Simulation summary

Compound & Space group & System & Theory & Result \\
\hline
Ca3Au2Si3 & Cmcm & 197Au Mössbauer spectrum & r2SCAN & Au quadrupole splitting 5.40 mm/s; electric field gradient V$_{zz}$ at Au 50.8 ×10²¹ V/m²; η of the EFG at Au 0.09 \\
a-Se-In-Sb (15 at.% In and 5 at.% Sb, balance Se) & - & - & r2SCAN with HSE06's shift & calculated Tauc optical gap 1.453 eV \\